First-principles data

r2SCAN+rVV10 predicts that Ra₃SrS₄ [Cmmm] has an effective mass of holes in the b direction of 0.92 m_0, a hole effective mass along the a axis of 1.1 m_0 and an effective hole mass along the crystallographic c axis of 1.1 m_0.
r2SCAN+rVV10 predicts that CaPb2SnCl8 [P2/m] has an effective mass of holes in the b direction of 0.82 m_0, a hole mass 9° off [101] of 1.1 m_0 and a hole mass 10° off [10−1] of 3.5 m_0.